Computed values

[DFT-r2SCAN] Ta at the Σ3 (112)[1-10] symmetric tilt grain boundary of bcc Mo, one solute per 0.73 nm² of boundary area (remark: this method missed its lab check): segregation energy from a substitutional site in bulk Mo (negative if bound) (most stable site) = 0.03 eV